Calculated properties

[r²SCAN+rVV10] PbPuCl₆ (R3̄): shortest Pu–Cl bond length = 2.60 Å, shortest Pb–Cl bond length = 2.88 Å
[DFT-r2SCAN] MgAgAl4 (C2/m): V/N = 17.1 Å³/atom